## rhombohedral CuCo3NbTa (space group R3m)
DFT-PBEsol results
remark: without LO-TO splitting
highest Γ-point phonon frequency: 393 cm-1

## Y2RuNiZn (space group Imm2), +2% biaxial strain in the (001) plane
DFT-HSE06 results
calculated band gap: 0.0 eV